Within DFT (r2SCAN), silver molybdenum oxide (Ag2MoO4) in No. 8 is found to have an energy separation between the two highest valence bands of 0.12 eV.
barium silver titanium oxide (BaAg2TiO4) in No. 23 was studied in DFT (r2SCAN), where its energy separation between the two highest valence bands equals 1.23 eV.